Computed values

Sb-doped 2H-WS2 (P63/mmc) with 2.08% of S sites substituted (7.7×10²⁰ cm⁻³), bulk layered crystal, periodic array of neutral dopants, at the undoped r2SCAN+rVV10 lattice, no spin-orbit coupling by LAK on r2SCAN+rVV10 geometries (remark: not checked against measurements) -> energy of the conduction valley at 0.25 along K→H above the CBM, undoped host 0.163 eV, doping-induced change in the separation from the CB minimum of the conduction valley at 0.25 of the way from K to H 0.055 eV
2H-WSe2 (P63/mmc) containing 2.0×10²¹ cm⁻³ substitutional Sb_Se defects (6.25% of Se sites), bulk layered crystal, periodic array of neutral dopants, at the undoped r2SCAN+rVV10 lattice, no spin-orbit coupling by TASK on r2SCAN+rVV10 geometries (remark: not checked against measurements) -> energy of the conduction valley at 0.25 along K→H above the CBM, undoped host 0.096 eV, doping-induced change in the separation from the CB minimum of the conduction valley at 0.25 of the way from K to H 0.069 eV, energy of the K valence-band valley below the valence-band maximum in the undoped host 0.222 eV
P-doped 2H-WSe2 (P63/mmc) with 1% of Se sites substituted (3.2×10²⁰ cm⁻³), bulk layered crystal, periodic array of neutral dopants, at the undoped r2SCAN+rVV10 lattice, no spin-orbit coupling by r2SCAN on r2SCAN+rVV10 geometries (remark: not checked against measurements) -> energy of the conduction valley at 0.25 along K→H above the CBM, undoped host 0.255 eV, doping-induced change in the separation from the CB minimum of the conduction valley at 0.25 of the way from K to H -0.005 eV, energy of the K valence-band valley below the valence-band maximum in the undoped host 0.225 eV, variation with doping of the valence-band valley depth at K below the VB maximum 0.026 eV
Sn-doped 2H-WS2 (P63/mmc) with 4.17% of W sites substituted (7.7×10²⁰ cm⁻³), bulk layered crystal, periodic array of neutral dopants, at the undoped r2SCAN+rVV10 lattice, no spin-orbit coupling by HSE06 on r2SCAN+rVV10 geometries (remark: not checked against measurements; its carriers are neither clearly free nor bound) -> energy of the conduction valley at 0.25 along K→H above the CBM, undoped host 0.122 eV, doping-induced change in the separation from the CB minimum of the conduction valley at 0.25 of the way from K to H -0.038 eV